Task: estimate the r2SCAN+D3(BJ) result for a 2D sheet of WMo2S5Te [Cm] (1-layer-thick film).
Answer: mean nearest-neighbour (NN) spacing 2.433 Å, z_max − z_min of the atomic positions 3.547 Å, unit cell dimension a 3.229 Å and b-axis length 16.71 Å

Q: What does DFT (PBEsol) give for a (110) slab of CaP3 (thickness ≈ 11 Å, Sb substituted for the outermost P)?
A: The mean nearest-neighbour (NN) spacing is 2.411 Å, the z_max − z_min of the atomic positions is 10.39 Å and the nearest-neighbour separation between a substitutional atom and the host film is 2.514 Å.

Task: estimate the DFT (PBEsol) result for a (100)-oriented RhCo8 surface [I4/mmm] (7.5 Å slab).
Answer: mean nearest-neighbour (NN) spacing 2.376 Å, film thickness measured between the outermost atomic centers 6.002 Å and minimum atomic pair distance r_min 2.324 Å

Q: What does HSE06 hybrid DFT give for a (11-20)-oriented ordered CdSe0.75Te0.25 surface [R3m] (10.9 Å slab)?
A: The mean nearest-neighbour (NN) spacing is 2.641 Å, the film thickness measured between the outermost atomic centers is 9.749 Å and the minimum atomic pair distance r_min is 2.583 Å.

Task: estimate the r2SCAN meta-GGA result for the (11-20) surface of LaAu4AgGa2 [R-3m] (4.4 Å film).
Answer: mean nearest-neighbour (NN) spacing 2.693 Å, film thickness measured between the outermost atomic centers 3.151 Å and minimum atomic pair distance r_min 2.607 Å

Q: What does r2SCAN meta-GGA give for a (010)-oriented La6PS5 surface [C2/m] (18.6 Å slab)?
A: The mean nearest-neighbour (NN) spacing is 2.909 Å, the film thickness measured between the outermost atomic centers is 16.77 Å and the minimum atomic pair distance r_min is 2.815 Å.

Q: What does r2SCAN meta-GGA give for a (010)-oriented WGeAs surface [C2/m] (9.8 Å slab)?
A: The mean nearest-neighbour (NN) spacing is 2.533 Å, the film thickness measured between the outermost atomic centers is 8.522 Å and the minimum atomic pair distance r_min is 2.444 Å.

Q: What does HSE06+D3 give for a 2D sheet of PtS2Cl2 [C2/m] (1-layer-thick film)?
A: The mean nearest-neighbour (NN) spacing is 2.214 Å, the z_max − z_min of the atomic positions is 4.404 Å, the unit cell dimension a is 3.586 Å and the b-axis length is 4.312 Å.

Q: What does r2SCAN meta-GGA give for a (10-10)-oriented HfZrSn surface [P-62m] (6.7 Å slab)?
A: The mean nearest-neighbour (NN) spacing is 2.927 Å, the film thickness measured between the outermost atomic centers is 4.960 Å and the minimum atomic pair distance r_min is 2.859 Å.

Q: What does DFT (PBEsol) give for a (110) film of WIr (about 8 Å thick, with Rh for the outermost Ir)?
A: The mean nearest-neighbour (NN) spacing is 2.587 Å, the z_max − z_min of the atomic positions is 6.804 Å and the nearest-neighbour separation between a substitutional atom and the host film is 2.602 Å.

Q: What does DFT (PBEsol) give for a (010)-oriented CsHgFCl2 surface [P2_1/m] (6.7 Å slab)?
A: The mean nearest-neighbour (NN) spacing is 2.411 Å, the film thickness measured between the outermost atomic centers is 4.914 Å and the minimum atomic pair distance r_min is 2.064 Å.

Task: estimate the r2SCAN meta-GGA result for a (311)-oriented VIr3 surface [Pm-3m] (5.7 Å slab).
Answer: mean nearest-neighbour (NN) spacing 2.548 Å, film thickness measured between the outermost atomic centers 4.362 Å and minimum atomic pair distance r_min 2.457 Å